Si, Nb$_{\mathrm{i}}$, charge -1 / r2SCAN (remark: such values missed their lab check; one k-point can split like atoms by about 0.3 eV; the frozen core may make Si's shifts 10 to 20% too large) / initial-state Si 2p binding-energy shift from the perfect crystal (one atom 2.4 Å from the defect's centre): 0.06 eV / initial-state Si 2p binding-energy shift from the perfect crystal (mean over 3 atoms 2.5 Å from the defect's centre): 0.06 eV / initial-state Si 2p binding-energy shift from the perfect crystal (mean over 6 atoms 2.8 Å from the defect's centre): -0.25 eV / initial-state Si 2p binding-energy shift from the perfect crystal (mean over 5 atoms 4.5 Å from the defect's centre): -0.24 eV / initial-state Si 2p binding-energy shift from the perfect crystal (mean over 2 atoms 4.7 Å from the defect's centre): -0.24 eV